Calculated properties

At the GGA-PBEsol level, a neutral tin vacancy defect in CaYPt4Sn2 intermetallic (No. 187) (32-atom cell) shows a density of states within about 0.4 eV of the Fermi level of 0.483 states/eV per atom.
At the HSE level, a neutral Ti vacancy in Ti2MoAl (P4/mmm) (32-atom cell) shows a density of states within about 0.4 eV of the Fermi level of 0.569 states/eV per atom.